First-principles data

substrate-free ZrO$_2$ film 8 cation layers thick, cut parallel to the (010) plane of the non-polar Pbcn crystal, indexed on a 5.0 × 5.6 × 5.2 Å cell, bare; r2SCAN+rVV10 (remark: not checked against measurements; the Pbcn crystal isn't quite a minimum; the film left that phase as it relaxed, and what it became depends on the search; the k-mesh can miss a band edge); ionisation energy (mean of both faces) 7.51 eV; electron affinity (mean of both faces) 3.53 eV; computed band gap (counting any surface states) 3.98 eV
a free-standing (011) film of 8 cation layers cut from polar orthorhombic (Pca21) HfO2, polar axis c, with 1 × (O replaced by NH) on each face per 37 Å² cell; one-shot HSE06 on r2SCAN+rVV10 orbitals and geometries (remark: this method missed its lab check; it may have no barrier to the lower form; sensitive to the arrangement of H; only metastable; the k-mesh can miss a band edge); ionisation energy (from the bulk band edge, polarization's positive face) 6.31 eV; ionisation energy (from the bulk band edge, polarization's negative face) 7.59 eV
free-standing (110) slab of tetragonal (P42/nmc) Hf$_{0.5}$Zr$_{0.5}$O$_2$ with 6 cation layers, indexed on a 3.6 × 3.6 × 5.2 Å cell, Hf and Zr in alternate planes, with 1 × (O replaced by NH) on each face per 26 Å² cell; r2SCAN+rVV10 (remark: the same calculation in HSE06 missed its lab check; it may have no barrier to the lower form; sensitive to the arrangement of H; only metastable; the k-mesh can miss a band edge); ionisation energy (from the bulk band edge, mean of both faces) 7.03 eV